Simulation summary

[r2SCAN+rVV10] bare Ru(0001) slab, reaction Ru(EtCp)(dmpd) → C14H19Ru* + H* (by C-H scission; Ru(EtCp)(dmpd) = (2,4-dimethylpentadienyl)(ethylcyclopentadienyl)ruthenium) at a full inhibitor layer of aniline (bound by aniline → C6H6N* + ½ H2; 1.9 per nm²), less one molecule per cell,, 1.57 nm² of surface per supercell: net Bader charge of the reacting Ru atom at the TS = 0.05 e, net Bader charge of the reacting C atom at the TS = -0.30 e, net Bader charge of the reacting H atom at the TS = 0.00 e